DFT results

Gd₃O in No. 182
functional: DFT-PBEsol
density of electronic states g(E) within roughly 0.2 eV on either side of the Fermi level: 1.229 states/eV per atom
spin polarization around the Fermi energy: -47.42 %
shear modulus (VRH average): 33.65 GPa
VRH Young's modulus: 85.41 GPa
C11: 109.2 GPa
C12: 42.97 GPa